CaAl<sub>2</sub>As<sub>2</sub> (space group R-3m), at 300 K | r²SCAN | median mean free path (MFP) of heat-conducting phonons: 43 nm | median velocity of the phonons responsible for heat conduction: 2.8 km s⁻¹ | median lifetime of the phonons responsible for heat conduction: 14 ps
ZnMn<sub>3</sub>F<sub>8</sub> (space group C222), at 300 K | r2SCAN+U | median mean free path (MFP) of heat-conducting phonons: 12 nm | median velocity of the phonons responsible for heat conduction: 2.1 km s⁻¹ | median lifetime of the phonons responsible for heat conduction: 5.2 ps
ordered Hf<sub>0.5</sub>Ti<sub>0.5</sub>S<sub>2</sub> (space group C2/m), at 300 K | r2SCAN+rVV10 | median mean free path (MFP) of heat-conducting phonons: 44 nm | median velocity of the phonons responsible for heat conduction: 2.8 km s⁻¹ | median lifetime of the phonons responsible for heat conduction: 14 ps
CdP<sub>4</sub> (space group P2<sub>1</sub>/c), at 300 K | r²SCAN | median mean free path (MFP) of heat-conducting phonons: 2.9 nm | median velocity of the phonons responsible for heat conduction: 1.7 km s⁻¹ | median lifetime of the phonons responsible for heat conduction: 2.0 ps
monoclinic KYW<sub>2</sub>O<sub>8</sub>, at 300 K | r²SCAN | median mean free path (MFP) of heat-conducting phonons: 14 nm | median velocity of the phonons responsible for heat conduction: 2.4 km s⁻¹ | median lifetime of the phonons responsible for heat conduction: 6.1 ps
InS (space group P6<sub>3</sub>/mmc), at 300 K | r2SCAN+rVV10 | median mean free path (MFP) of heat-conducting phonons: 82 nm | median velocity of the phonons responsible for heat conduction: 1.8 km s⁻¹ | median lifetime of the phonons responsible for heat conduction: 40 ps
NiGeF<sub>6</sub> (space group P-31c), at 600 K | r2SCAN+U | median mean free path (MFP) of heat-conducting phonons: 15 nm | median velocity of the phonons responsible for heat conduction: 2.8 km s⁻¹ | median lifetime of the phonons responsible for heat conduction: 4.8 ps
In<sub>2</sub>TeS<sub>4</sub> (space group I4/m), at 600 K | r2SCAN+rVV10 | median mean free path (MFP) of heat-conducting phonons: 23 nm | median velocity of the phonons responsible for heat conduction: 1.9 km s⁻¹ | median lifetime of the phonons responsible for heat conduction: 10 ps
Be<sub>2</sub>Sn<sub>2</sub>As<sub>3</sub>P (space group C2), at 600 K | r²SCAN | median mean free path (MFP) of heat-conducting phonons: 150 nm | median velocity of the phonons responsible for heat conduction: 2.6 km s⁻¹ | median lifetime of the phonons responsible for heat conduction: 54 ps
CrSb2S6 (space group C2/m), at 600 K | r2SCAN+rVV10 | median mean free path (MFP) of heat-conducting phonons: 25 nm | median velocity of the phonons responsible for heat conduction: 2.7 km s⁻¹ | median lifetime of the phonons responsible for heat conduction: 7.8 ps
Cd<sub>2</sub>Ge<sub>2</sub>As<sub>3</sub>P (space group C2), at 300 K | r2SCAN+rVV10 | median mean free path (MFP) of heat-conducting phonons: 200 nm | median velocity of the phonons responsible for heat conduction: 2.3 km s⁻¹ | median lifetime of the phonons responsible for heat conduction: 78 ps
Ba<sub>7</sub>Ge(BO<sub>3</sub>)<sub>6</sub> (space group R-3), at 300 K | r²SCAN | median mean free path (MFP) of heat-conducting phonons: 18 nm | median velocity of the phonons responsible for heat conduction: 2.0 km s⁻¹ | median lifetime of the phonons responsible for heat conduction: 7.8 ps
hexagonal Y<sub>2</sub>O<sub>2</sub>S (space group P-3m1), at 300 K | r²SCAN | median mean free path (MFP) of heat-conducting phonons: 57 nm | median velocity of the phonons responsible for heat conduction: 3.4 km s⁻¹ | median lifetime of the phonons responsible for heat conduction: 17 ps
CuMnIn<sub>4</sub>S<sub>8</sub> (space group R3m), at 300 K | r²SCAN | median mean free path (MFP) of heat-conducting phonons: 69 nm | median velocity of the phonons responsible for heat conduction: 2.5 km s⁻¹ | median lifetime of the phonons responsible for heat conduction: 23 ps
Ba<sub>2</sub>GaTaO<sub>6</sub> (space group Fm-3m), at 600 K | r²SCAN | median mean free path (MFP) of heat-conducting phonons: 7.9 nm | median velocity of the phonons responsible for heat conduction: 3.0 km s⁻¹ | median lifetime of the phonons responsible for heat conduction: 3.7 ps
SmSI-type HfNCl, at 300 K | r2SCAN+rVV10 | median mean free path (MFP) of heat-conducting phonons: 34 nm | median velocity of the phonons responsible for heat conduction: 2.6 km s⁻¹ | median lifetime of the phonons responsible for heat conduction: 13 ps
Mn<sub>2</sub>VO<sub>6</sub> (space group P4<sub>2</sub>/mnm), at 300 K | r2SCAN+U | median mean free path (MFP) of heat-conducting phonons: 69 nm | median velocity of the phonons responsible for heat conduction: 5.0 km s⁻¹ | median lifetime of the phonons responsible for heat conduction: 11 ps
CaGe2NbO7 (space group C2), at 300 K | r²SCAN | median mean free path (MFP) of heat-conducting phonons: 2.4 nm | median velocity of the phonons responsible for heat conduction: 2.6 km s⁻¹ | median lifetime of the phonons responsible for heat conduction: 1.0 ps
NiGaO3 (space group P-1), at 600 K | r2SCAN+U | median mean free path (MFP) of heat-conducting phonons: 22 nm | median velocity of the phonons responsible for heat conduction: 3.8 km s⁻¹ | median lifetime of the phonons responsible for heat conduction: 4.5 ps
Li2ZnGeO4 (space group Pmn21), at 300 K | r²SCAN | median mean free path (MFP) of heat-conducting phonons: 84 nm | median velocity of the phonons responsible for heat conduction: 3.0 km s⁻¹ | median lifetime of the phonons responsible for heat conduction: 25 ps
perovskite NaUO<sub>3</sub>, at 300 K | r2SCAN+U | median mean free path (MFP) of heat-conducting phonons: 15 nm | median velocity of the phonons responsible for heat conduction: 2.4 km s⁻¹ | median lifetime of the phonons responsible for heat conduction: 6.0 ps
Ca2BiO2(AsO4) (space group Cmc21), at 600 K | r²SCAN | median mean free path (MFP) of heat-conducting phonons: 6.9 nm | median velocity of the phonons responsible for heat conduction: 2.3 km s⁻¹ | median lifetime of the phonons responsible for heat conduction: 3.1 ps
La2FeAlO6 (space group R-3), at 600 K | r2SCAN+U | median mean free path (MFP) of heat-conducting phonons: 1.0 nm | median velocity of the phonons responsible for heat conduction: 2.5 km s⁻¹ | median lifetime of the phonons responsible for heat conduction: 0.56 ps
K2AgF4 (space group P21/c), at 300 K | r²SCAN | median mean free path (MFP) of heat-conducting phonons: 7.5 nm | median velocity of the phonons responsible for heat conduction: 1.9 km s⁻¹ | median lifetime of the phonons responsible for heat conduction: 3.6 ps